Simulation summary

monoclinic zirconium diselenide (P2<sub>1</sub>/c, no. 14) / LDA / computed bandgap 0.24 eV [experiment: ZrSe2 (1T, P-3m1): band gap = 1.1 eV]
L12 Pd3Sn (Pm-3m), +0.5% uniaxial strain along [111] / HSE06 / computed bandgap 0.00 eV
monoclinic NiMoRu<sub>2</sub> (P2/m, no. 10) / LAK / computed bandgap 0.00 eV
hexagonal HfSiC<sub>2</sub> (P6<sub>3</sub>mc, no. 186), under an applied pressure of 2.5 GPa / GLLB-SC / computed bandgap 2.08 eV
monoclinic ordered Al<sub>0.5</sub>Ga<sub>0.5</sub>PO<sub>4</sub> (C2, no. 5) / PBEsol0 / computed bandgap 7.60 eV
K6ZnTe4 (P63mc, no. 186), (0001) biaxial strain, ε∥ = +2%, ε⊥ = 0 / HSE06@PBE / computed bandgap 2.19 eV
tetragonal Ga<sub>2</sub>AlP<sub>2</sub>As (I-4m2, no. 119) / HSE06@PBE / computed bandgap 2.10 eV
rhombohedral AgLaSeTe (R3m, no. 160) / PBE+D3(BJ) / computed bandgap 1.58 eV